atomic O adsorbed on α-cristobalite SiO2(101) with 4.9 single silanols per nm² (coverage 0.61 per nm², reacted: O2H (with OH from the surface, on Si)) was studied in HSE06-D3//r2SCAN+rVV10 (remark: the same calculation in r2SCAN+rVV10 missed its lab check; other products may be lower), where its energy change on reactive adsorption of the gas-phase molecule (negative if exothermic) equals -1.70 eV.